r2SCAN predicts that Sr2ScPd4Sn3 (P-4m2) has an imaginary part of the dielectric constant due to interband transitions at 3 eV of 7.5 and an imaginary part of the dielectric constant due to interband transitions at 5 eV of 6.1. r2SCAN predicts that Mn2Pd4GaSn (R-3m) has an imaginary part of the dielectric constant due to interband transitions at 3 eV of 8.7 and an imaginary part of the dielectric constant due to interband transitions at 5 eV of 9.1. r2SCAN predicts that Mg3Rh2Ag (P4/mmm) has an imaginary part of the dielectric constant due to interband transitions at 3 eV of 8.1 and an imaginary part of the dielectric constant due to interband transitions at 5 eV of 3.7. r2SCAN predicts that Sc4Ni2Cu3 (P-3m1) has an imaginary part of the dielectric constant due to interband transitions at 3 eV of 10 and an imaginary part of the dielectric constant due to interband transitions at 5 eV of 8.0. r2SCAN predicts that Sr3YZn4 (P4/mmm) has an imaginary part of the dielectric constant due to interband transitions at 0.5 eV of 94, an imaginary part of the dielectric constant due to interband transitions at 0.75 eV of 54, an imaginary part of the dielectric constant due to interband transitions at 1 eV of 22, an imaginary part of the dielectric constant due to interband transitions at 1.25 eV of 16, an imaginary part of the dielectric constant due to interband transitions at 1.5 eV of 13 and an imaginary part of the dielectric constant due to interband transitions at 2 eV of 11. r2SCAN gives Y2PdAl6Si4 (R-3m) an imaginary part of the dielectric constant due to interband transitions at 0.5 eV of 16, an imaginary part of the dielectric constant due to interband transitions at 0.75 eV of 19, an imaginary part of the dielectric constant due to interband transitions at 1 eV of 24, an imaginary part of the dielectric constant due to interband transitions at 1.25 eV of 17, an imaginary part of the dielectric constant due to interband transitions at 1.5 eV of 16 and an imaginary part of the dielectric constant due to interband transitions at 2 eV of 23. r2SCAN predicts that ZrRhAs (Pnma) has an imaginary part of the dielectric constant due to interband transitions at 3 eV of 18 and an imaginary part of the dielectric constant due to interband transitions at 5 eV of 9.3. r2SCAN predicts that BaNiIrZn (R3m) has an imaginary part of the dielectric constant due to interband transitions at 0.5 eV of 25, an imaginary part of the dielectric constant due to interband transitions at 0.75 eV of 57, an imaginary part of the dielectric constant due to interband transitions at 1 eV of 30, an imaginary part of the dielectric constant due to interband transitions at 1.25 eV of 20, an imaginary part of the dielectric constant due to interband transitions at 1.5 eV of 15 and an imaginary part of the dielectric constant due to interband transitions at 2 eV of 13. r2SCAN gives SrNiPdBi2 (P2_1/m) an imaginary part of the dielectric constant due to interband transitions at 3 eV of 12 and an imaginary part of the dielectric constant due to interband transitions at 5 eV of 5.9. r2SCAN gives RuZnP (Pnma) an imaginary part of the dielectric constant due to interband transitions at 0.5 eV of 30, an imaginary part of the dielectric constant due to interband transitions at 0.75 eV of 14, an imaginary part of the dielectric constant due to interband transitions at 1 eV of 11, an imaginary part of the dielectric constant due to interband transitions at 1.25 eV of 14, an imaginary part of the dielectric constant due to interband transitions at 1.5 eV of 19 and an imaginary part of the dielectric constant due to interband transitions at 2 eV of 16. r2SCAN predicts that TaFeRh2 (P4/mmm) has an imaginary part of the dielectric constant due to interband transitions at 3 eV of 28 and an imaginary part of the dielectric constant due to interband transitions at 5 eV of 9.8. r2SCAN predicts that La3MgIn2 (P4/mmm) has an imaginary part of the dielectric constant due to interband transitions at 3 eV of 9.9 and an imaginary part of the dielectric constant due to interband transitions at 5 eV of 5.3. r2SCAN predicts that Y3Au2Zn2Si4 (Immm) has an imaginary part of the dielectric constant due to interband transitions at 0.5 eV of 39, an imaginary part of the dielectric constant due to interband transitions at 0.75 eV of 30, an imaginary part of the dielectric constant due to interband transitions at 1 eV of 22, an imaginary part of the dielectric constant due to interband transitions at 1.25 eV of 18, an imaginary part of the dielectric constant due to interband transitions at 1.5 eV of 17 and an imaginary part of the dielectric constant due to interband transitions at 2 eV of 17. r2SCAN predicts that Ti8C3N (P6_3mc) has an imaginary part of the dielectric constant due to interband transitions at 0.5 eV of 68, an imaginary part of the dielectric constant due to interband transitions at 0.75 eV of 49, an imaginary part of the dielectric constant due to interband transitions at 1 eV of 31, an imaginary part of the dielectric constant due to interband transitions at 1.25 eV of 32, an imaginary part of the dielectric constant due to interband transitions at 1.5 eV of 25 and an imaginary part of the dielectric constant due to interband transitions at 2 eV of 15. r2SCAN gives MgCu (Pm-3m) an imaginary part of the dielectric constant due to interband transitions at 3 eV of 4.3 and an imaginary part of the dielectric constant due to interband transitions at 5 eV of 3.2. r2SCAN gives Ca2Pd3Sn2 (C2/m) an imaginary part of the dielectric constant due to interband transitions at 3 eV of 8.4 and an imaginary part of the dielectric constant due to interband transitions at 5 eV of 5.4. r2SCAN predicts that HfZrMoPt (P4mm) has an imaginary part of the dielectric constant due to interband transitions at 0.5 eV of 54, an imaginary part of the dielectric constant due to interband transitions at 0.75 eV of 51, an imaginary part of the dielectric constant due to interband transitions at 1 eV of 39, an imaginary part of the dielectric constant due to interband transitions at 1.25 eV of 33, an imaginary part of the dielectric constant due to interband transitions at 1.5 eV of 30 and an imaginary part of the dielectric constant due to interband transitions at 2 eV of 24. r²SCAN+rVV10 predicts that Co2Se (Cmcm) has an imaginary part of the dielectric constant due to interband transitions at 3 eV of 9.6 and an imaginary part of the dielectric constant due to interband transitions at 5 eV of 4.7. r2SCAN gives Ba3In8Ge3 (Immm) an imaginary part of the dielectric constant due to interband transitions at 3 eV of 12 and an imaginary part of the dielectric constant due to interband transitions at 5 eV of 4.3. r2SCAN gives La2Zn5Al3 (Ibam) an imaginary part of the dielectric constant due to interband transitions at 3 eV of 15 and an imaginary part of the dielectric constant due to interband transitions at 5 eV of 8.1. r2SCAN gives HfPd9Ag2 (P4/mmm) an imaginary part of the dielectric constant due to interband transitions at 0.5 eV of 97, an imaginary part of the dielectric constant due to interband transitions at 0.75 eV of 67, an imaginary part of the dielectric constant due to interband transitions at 1 eV of 40, an imaginary part of the dielectric constant due to interband transitions at 1.25 eV of 32, an imaginary part of the dielectric constant due to interband transitions at 1.5 eV of 26 and an imaginary part of the dielectric constant due to interband transitions at 2 eV of 19. r2SCAN predicts that MgAg6Ga2 (C2/m) has an imaginary part of the dielectric constant due to interband transitions at 3 eV of 7.9 and an imaginary part of the dielectric constant due to interband transitions at 5 eV of 3.3. r2SCAN gives Pd3Te (Fm-3m) an imaginary part of the dielectric constant due to interband transitions at 3 eV of 11 and an imaginary part of the dielectric constant due to interband transitions at 5 eV of 5.4. r2SCAN gives NaYCu2Sb2 (P-3m1) an imaginary part of the dielectric constant due to interband transitions at 0.5 eV of 1.1, an imaginary part of the dielectric constant due to interband transitions at 0.75 eV of 0.38, an imaginary part of the dielectric constant due to interband transitions at 1 eV of 3.8, an imaginary part of the dielectric constant due to interband transitions at 1.25 eV of 6.9, an imaginary part of the dielectric constant due to interband transitions at 1.5 eV of 10 and an imaginary part of the dielectric constant due to interband transitions at 2 eV of 17. r2SCAN gives Y2AgAu (Fm-3m) an imaginary part of the dielectric constant due to interband transitions at 0.5 eV of 71, an imaginary part of the dielectric constant due to interband transitions at 0.75 eV of 49, an imaginary part of the dielectric constant due to interband transitions at 1 eV of 22, an imaginary part of the dielectric constant due to interband transitions at 1.25 eV of 9.9, an imaginary part of the dielectric constant due to interband transitions at 1.5 eV of 5.9 and an imaginary part of the dielectric constant due to interband transitions at 2 eV of 5.5. r2SCAN predicts that Mn2AlSi (I4/mmm) has an imaginary part of the dielectric constant due to interband transitions at 0.5 eV of 36, an imaginary part of the dielectric constant due to interband transitions at 0.75 eV of 21, an imaginary part of the dielectric constant due to interband transitions at 1 eV of 23, an imaginary part of the dielectric constant due to interband transitions at 1.25 eV of 25, an imaginary part of the dielectric constant due to interband transitions at 1.5 eV of 23 and an imaginary part of the dielectric constant due to interband transitions at 2 eV of 21. r2SCAN predicts that LaPd4Si12 (Im-3) has an imaginary part of the dielectric constant due to interband transitions at 3 eV of 19 and an imaginary part of the dielectric constant due to interband transitions at 5 eV of 8.2. r2SCAN predicts that Mn2FeCo (F-43m) has an imaginary part of the dielectric constant due to interband transitions at 0.5 eV of 37, an imaginary part of the dielectric constant due to interband transitions at 0.75 eV of 38, an imaginary part of the dielectric constant due to interband transitions at 1 eV of 17, an imaginary part of the dielectric constant due to interband transitions at 1.25 eV of 13, an imaginary part of the dielectric constant due to interband transitions at 1.5 eV of 13 and an imaginary part of the dielectric constant due to interband transitions at 2 eV of 23. r2SCAN predicts that LaMgSn6 (P4/mmm) has an imaginary part of the dielectric constant due to interband transitions at 0.5 eV of 174, an imaginary part of the dielectric constant due to interband transitions at 0.75 eV of 123, an imaginary part of the dielectric constant due to interband transitions at 1 eV of 85, an imaginary part of the dielectric constant due to interband transitions at 1.25 eV of 57, an imaginary part of the dielectric constant due to interband transitions at 1.5 eV of 40 and an imaginary part of the dielectric constant due to interband transitions at 2 eV of 22. r2SCAN gives V2Mo3 (R-3m) an imaginary part of the dielectric constant due to interband transitions at 0.5 eV of 74, an imaginary part of the dielectric constant due to interband transitions at 0.75 eV of 62, an imaginary part of the dielectric constant due to interband transitions at 1 eV of 50, an imaginary part of the dielectric constant due to interband transitions at 1.25 eV of 40, an imaginary part of the dielectric constant due to interband transitions at 1.5 eV of 32 and an imaginary part of the dielectric constant due to interband transitions at 2 eV of 29. r2SCAN predicts that NbS (Pnma) has an imaginary part of the dielectric constant due to interband transitions at 0.5 eV of 35, an imaginary part of the dielectric constant due to interband transitions at 0.75 eV of 41, an imaginary part of the dielectric constant due to interband transitions at 1 eV of 30, an imaginary part of the dielectric constant due to interband transitions at 1.25 eV of 20, an imaginary part of the dielectric constant due to interband transitions at 1.5 eV of 18 and an imaginary part of the dielectric constant due to interband transitions at 2 eV of 21. r2SCAN predicts that MgAg2Au (P4/mmm) has an imaginary part of the dielectric constant due to interband transitions at 3 eV of 1.8 and an imaginary part of the dielectric constant due to interband transitions at 5 eV of 3.7.